Crystal & Symmetry & Case & Method & Result \\
\hline
monoclinic W$_2$Ta$_2$Se$_7$Te & Pm & neutral Se self-interstitial (Se$_{\mathrm{i}}$), 24-atom host supercell & optB88-vdW & density of states within about 0.4 eV of the Fermi level 0.356 states/eV per atom \\
AlNbO4 & C2/c & (010) surface, 10.1 Å film & SevenNet-0 (machine-learned potential) & surface energy 1.3 J/m² \\